Calculated properties

isolated Ag_ad on Ti(0001) (biaxial tension, ε = 3%) was studied in DFT-PBEsol, where its minimum adatom–Ti distance in the ground-state adsorption geometry equals 2.70 Å, its vertical distance above the outermost atom of the clean surface, at the minimum-energy site equals 1.99 Å and its unsigned Hirshfeld spin moment of the adatom in its ground-state adsorption site equals 0.02 μB.